Computed values

At the r2SCAN + one-dimensional multiphonon theory with HSE06 coupling level, a Pd dopant on a Si site (Pd_Si) in beta-silicon nitride in P63/m, hexagonal (total magnetization (μB): 3 for q = -1, 2 for q = -2) (remark: the spin is unsure; from an extrapolated curve; other routes probably dominate; such values missed their lab check badly, and real capture can be far faster) shows a direct multiphonon hole capture cross-section at 300 K, charge state -2 of 2e-20 cm².

At the RPBE-D3//r2SCAN+rVV10 level, hydroxylated monoclinic HfO2(001) with 7.6 bridging OH per nm² and atomic H adsorbed (surface coverage 0.95 /nm²) (remark: not checked against measurements) shows an E_ads (negative for stable adsorption) of -0.45 eV and an adsorption energy per half H2 molecule consumed, free H2 as reference of 1.84 eV.

At the LAK on r2SCAN geometries level, an O atom (neighbours In at 2.08 Å (which has 5 O), In at 2.17 Å (5 O), In at 2.19 Å (5 O), Zn at 2.25 Å (5 O); 2.54 Å from the defect) at an O vacancy (charge +1; the missing O was bonded to 3 In and 1 Ga; nearest metals In at 2.1 Å, In at 2.3 Å, Ga at 2.3 Å, In at 2.5 Å and Ga at 3.4 Å) in am-InGaZnO4 (remark: not checked against measurements; a learned potential made the glass; it may ionize in a larger cell; this form is never the stable one in HSE06) shows a ¹⁷O isotropic hfcc of -70.6 MHz, a principal ¹⁷O hyperfine coupling constant of smallest magnitude of -65.4 MHz, an intermediate-magnitude principal value of the ¹⁷O hyperfine tensor of -66.1 MHz and a largest-magnitude ¹⁷O A-tensor principal component of -80.3 MHz.

According to PBEsol, Ru substituting for Al at the Σ9 (221)[1-10] symmetric tilt grain boundary in CsCl-type RuAl (one antisite atom per 0.80 nm²) (remark: not checked against measurements) has an energy of the solute at its most stable segregation site minus that on a substitutional site in bulk RuAl of -0.55 eV.

According to harmonic transition-state theory on optB88-vdW//rev-vdW-DF2, the reaction Ru(C2H5)(Cp)* → Ru(Cp)* + C2H5* on Ru(10-11) (remark: the same calculation in rev-vdW-DF2 missed its lab check on barriers; the barrier may be far too high, as the path may not begin at the reactant's lowest pose) has a log₁₀ of the forward rate constant k_f (s⁻¹) at 200 °C of 5.4, a log₁₀ of the forward rate constant k_f (s⁻¹) at 300 °C of 6.7, a log₁₀ of the forward rate constant k_f (s⁻¹) at 400 °C of 7.7 and a 300 °C reverse rate constant per site at unit coverages, log10(k/s⁻¹) of 2.9.

According to CCSD(T)//PBE0-D3(BJ), the gas-phase reaction InCl2(NiPr2) → InHCl2 + iPrN=CMe2 (remark: not checked against measurements) has a ΔH^‡(298 K), single step of 138.9 kJ mol⁻¹.

According to PBE0-D3(BJ)//ωB97X-D3(BJ), the gas-phase ligand exchange SiH3N(CH3)2 + AlH(CH3)2 → SiH4 + Al(N(CH3)2)(CH3)2 (remark: not checked against measurements) has an enthalpy change of the reaction at 298 K of -51.9 kJ mol⁻¹.

At the PBE0-D3(BJ)//ωB97X-D3(BJ) level, the gas-phase dissociative electron attachment e⁻ + SiMe2Ph → SiMe2 + Ph⁻ (remark: not checked against measurements) shows a thermochemical threshold at 0 K of 2.40 eV.